Computed values

With PBE, we obtain for WGe (P-6m2, no. 187) a lowest ω_opt(Γ) (< 0 if imaginary) of 211.2 cm^-1.

Calculations on Ga3NPAs (Imm2, no. 44) with PET-MAD-S 1.6 (machine-learned potential) yield a lowest ω_opt(Γ) (< 0 if imaginary) of 81.72 cm^-1.

With PET-OMat-S (machine-learned potential), we obtain for SnP3 (R-3m) (+1.5% uniaxial strain along [0001]) a lowest ω_opt(Γ) (< 0 if imaginary) of 72.70 cm^-1.

Calculations on IrTiO4 (Cmmm, no. 65) (uniaxial strain ε = +1% along [001]) with PBEsol yield a lowest ω_opt(Γ) (< 0 if imaginary) of -105.1 cm^-1.

With PET-OMat-S (machine-learned potential), we obtain for HfSnO4 (Cmmm, no. 65) a lowest ω_opt(Γ) (< 0 if imaginary) of 56.20 cm^-1.

Calculations on Ru ((0001) in-plane biaxial strain of +2.25%) with rev-vdW-DF2 yield a lowest ω_opt(Γ) (< 0 if imaginary) of 191.4 cm^-1.

With MACE-MPA-0 (machine-learned potential), we obtain for NiPdPtFe (Pmmm, no. 47) a lowest ω_opt(Γ) (< 0 if imaginary) of 114.9 cm^-1.

Experimentally, AlP (F-43m) at ambient pressure has an electronic permittivity of 7.54. Calculations on wurtzite AlP (P63mc) (at 4 GPa) with PBEsol yield a lowest ω_opt(Γ) (< 0 if imaginary) of 89.35 cm^-1 and a mean high-frequency relative permittivity of 8.395.